Computed values

SmRh$_{2}$Si$_{2}$ (No. 69) by DFT-r2SCAN -> density of electronic states g(E) within roughly 0.4 eV on either side of the Fermi level 0.919 states/eV per atom, spin polarization ratio near the Fermi energy 60.95 %